First-principles data

formula; space group; method; result
As2 Ge3 P1; #12; HSE06 + SOC; "Seebeck coefficient at zero doping and 600 K with 1/τ(E) ∝ DOS(E) 225 μV K⁻¹; Seebeck coefficient at zero doping and 900 K with 1/τ(E) ∝ DOS(E) 265 μV K⁻¹"
Ba1 F1 Pt1; #166; HSE06 + SOC; "Seebeck coefficient at zero doping and 600 K with 1/τ(E) ∝ DOS(E) -600 μV K⁻¹; Seebeck coefficient at zero doping and 900 K with 1/τ(E) ∝ DOS(E) -396 μV K⁻¹"
YAl3C3; P63/mmc; HSE06 + SOC; "Seebeck coefficient at zero doping and 300 K with 1/τ(E) ∝ DOS(E) 322 μV K⁻¹; Seebeck coefficient at zero doping and 600 K with 1/τ(E) ∝ DOS(E) 124 μV K⁻¹; Seebeck coefficient at zero doping and 900 K with 1/τ(E) ∝ DOS(E) 44 μV K⁻¹"
HgZnSe2; P-4m2; HSE06 + SOC; Seebeck coefficient at zero doping and 600 K with 1/τ(E) ∝ DOS(E) -672 μV K⁻¹